## TaCrSiC (P-3m1), at 15 GPa
PET-OMat-S (machine-learned potential) results
mean atomic volume: 12 Å³/atom

## tetragonal titanium niobium nitride (TiNb2N3) (I4/mmm)
DFT (r2SCAN) results
mean atomic volume: 10 Å³/atom

## antiperovskite Fe3NiN
DFT-PBEsol results
mean atomic volume: 10 Å³/atom

## trigonal PtSSe (P3m1), [1-100] axis strained uniaxially by +2%
PBE+D3(BJ) results
mean atomic volume: 18 Å³/atom

## tetragonal calcium strontium titanium oxide (CaSrTi2O6) (P4/mmm)
SevenNet-l3i5 (machine-learned potential) results
mean atomic volume: 12 Å³/atom

## Ag2Ge2O3 (R-3m), at 6 GPa
PET-OMAD-S (machine-learned potential) results
mean atomic volume: 13 Å³/atom

## trigonal CoPtAsI (P3m1)
SevenNet-0 (machine-learned potential) results
mean atomic volume: 20 Å³/atom

## orthorhombic cadmium zinc oxide (CdZn2O3) (Imm2), +1.5% equibiaxial strain in (001)
DFT (r2SCAN) results
mean atomic volume: 13 Å³/atom